Calculated properties

Q: What does r²SCAN + spin-orbit coupling give for MoFeAl (I4mm, no. 107)?
A: The orbital magnetic moment of iron with spins along c is 0.044 μB and the μ_orb of Fe (spins ∥ [1 1̄ 0]) is 0.047 μB.

Q: What does r²SCAN + spin-orbit coupling give for holes in K₅Te₃ (I4/m, no. 87) (remark: The undoped crystal's own electrons and holes change the coefficient by 10 μV/K or more up to 10¹⁹ per cm³ at 300 K, up to 10²¹ at 600 K and up to 10²¹ at 900 K, and the second set's often at heavier doping and lower temperature too. Those values, of which some even have their sign reversed, hang on the gap, and on giving electrons and holes the same relaxation time. r2SCAN usually makes a gap too narrow. HSE06 gives these bands a gap of 0.74 eV; The holes are so heavy that they may hop rather than move in bands, which the calculation assumes)?
A: The Seebeck coefficient at 900 K and a carrier concentration of 1e+21 cm⁻³ is 21 μV/K.

Task: estimate the r²SCAN result for LaYAgSn (F-43m).
Answer: magnetic Curie temperature 205 K, molecular-field ordering temperature 224 K, asymptotic Curie temperature 224 K and energy span of the magnon dispersion 159 meV

Task: estimate the r²SCAN result for Y₂IrPd₃In₂ (P3m1, no. 156).
Answer: main component V_zz of the EFG tensor at Ir -4.87 ×10²¹ V/m², asymmetry parameter of the electric field gradient at Ir 0.00, modulus of the iridium nuclear quadrupole coupling e²Qq/h 96.2 MHz and highest-frequency Ir NQR line 48.1 MHz

Task: estimate the r²SCAN result for Ag₂HgHF₆ (Pc, no. 7).
Answer: net μ_spin (SOC) 0.98 μB per formula unit

Task: estimate the HSE06 + spin-orbit coupling result for Nb₅Ga₁₃ (Cmmm, no. 65).
Answer: undoped Seebeck coefficient at 600 K in the density-of-states scattering model -4 μV/K and undoped Seebeck coefficient at 900 K in the density-of-states scattering model 0 μV/K

Task: estimate the r²SCAN result for the neutral V_Mg defect in weberite-type Ag₂MgGaF₇ (Mg-rich limit) (remark: ends as Ag on Mg's site beside a vacancy of Ag).
Answer: E_form 9.19 eV

Q: What does r²SCAN with HSE06 band edges give for the F_O defect in ZnAlON (Pmc2₁, no. 26) (reservoirs: phases into which the host would decompose)?
A: The defect formation energy at the valence band maximum (q = +1) is -1.11 eV.